DFT results

crystal	space group	system	method	remark	result
hexagonal ordered Cd2PdGa0.5Al0.5	P-6m2	-	r2SCAN-L	-	computed VBM–CBM gap 0.00 eV
rhombohedral ordered Cd0.5Zn0.5Te	R3m	-	PET-OMat-S (machine-learned potential)	without LO-TO splitting	top zone-centre optical mode 164 cm-1
tetragonal Pd9AgBi2	P4/mmm	at 8 GPa	r2SCAN	-	electronic density of states near the Fermi level (within about 0.4 eV) 0.571 states/eV per atom
rhombohedral LuBiC3N6	R3	-1% biaxial strain in the (0001) plane	LAK	-	computed VBM–CBM gap 3.30 eV
cubic perovskite RbTaO3	-	on the lattice of KTaO3	PBEsol	-	m_e* 0.38 m₀
tetragonal ordered Zr0.5Ti0.5NiGe2	P4mm	-	r2SCAN	-	electronic density of states near the Fermi level (within about 0.2 eV) 0.657 states/eV per atom
Co3Pt2Pd5	P4/mmm	-	optPBE-vdW	-	electronic density of states near the Fermi level (within about 0.2 eV) 1.123 states/eV per atom; spin polarization near the Fermi level -56.89 %; max. atomic spin moment m_s 2.035 μ_B
Cs3VO4	Imm2	on the lattice of Cs3TaO4	HSE06	-	m_e* 0.63 m₀
Co2Sn3Pb	Fmm2	on the lattice of Rh2Sn3Pb	optB86b-vdW	-	electronic density of states near the Fermi level (within about 0.2 eV) 0.683 states/eV per atom
tetragonal Al2B3N3P2	I-4m2	-	r2SCAN	-	heat of formation -0.46 eV per atom
trigonal Sn3Pb3Se5Te	P3m1	-	PBEsol	-	crystal density 7.428 g/cm^3; average nearest-neighbor distance 3.004 angstrom; length of lattice vector a 4.289 angstrom; length of lattice vector c 21.05 angstrom; average distance from the Pb site to its 6 nearest neighbors 3.070 angstrom
cubic CrFe2Al	F-43m	-	SevenNet-0 (machine-learned potential)	-	G_VRH 23.94 GPa; VRH-averaged elastic modulus E 67.65 GPa; C11 142.6 GPa; C12 122.9 GPa; C44 42.76 GPa; polycrystalline Poisson's ratio ν (Hill average) 0.413
hexagonal CuCoGe	P-62m	-	PET-OMat-S (machine-learned potential)	-	incompressibility 145 GPa
monoclinic La4SbP2Se	P2/m	on the lattice of La4AsP2Se	PBEsol	-	electronic density of states near the Fermi level (within about 0.2 eV) 0.305 states/eV per atom
trigonal ordered In0.25Ga0.375Al0.375As	P3m1	-1.6% biaxial strain in the (10-10) plane	r2SCAN	-	elastic strain energy 5.937 meV/atom; mean in-plane stress (negative in compression) -2.451 GPa
triclinic Fe3AlInSi3	P-1	+1% biaxial strain in the (001) plane	PBEsol	-	elastic strain energy 2.566 meV/atom; mean in-plane stress (negative in compression) 3.259 GPa
Sr3Bi2Se6	R-3m	+2.4% uniaxial strain along [1-100]	vdW-DF2	-	computed minimum vertical band gap 0.628 eV
orthorhombic Co5Cu7	Cmmm	-	PBEsol+DMFT	-	largest long-lived d-shell local moment in the paramagnetic state 0.987 μ_B; largest instantaneous d-shell moment m_inst 1.633 μ_B; quasiparticle mass renormalization 2.771
tetragonal Hf5MoNi4	P4/mmm	-	PBEsol	-	computed VBM–CBM gap 0.00 eV
rhombohedral Ca4NiSe6	R-3c	-	PET-OMAD-S (machine-learned potential)	without LO-TO splitting	top zone-centre optical mode 236 cm-1
Pb2MgCdSn2Se6	C2	-1.5% biaxial strain in the (010) plane, other dimensions held	PET-OMat-S (machine-learned potential)	-	elastic strain energy 4.254 meV/atom; mean in-plane stress (negative in compression) -1.754 GPa
hexagonal UHg2	P6/mmm	+2.4% biaxial strain in the (0001) plane	r2SCAN	doubtful; without LO-TO splitting	top zone-centre optical mode 100 cm-1
tetragonal Tl2VSCl5	I4mm	+2% biaxial strain in the (001) plane	PBEsol	-	elastic strain energy 1.223 meV/atom; mean in-plane stress (negative in compression) 0.432 GPa
trigonal TlRuCrO6	P-31m	-	r2SCAN	-	electronic density of states near the Fermi level (within about 0.4 eV) 0.392 states/eV per atom; spin polarization near the Fermi level 26.85 %; max. atomic spin moment m_s 2.007 μ_B; energy difference ΔE with respect to the P312 ordered configuration 10.19 meV/atom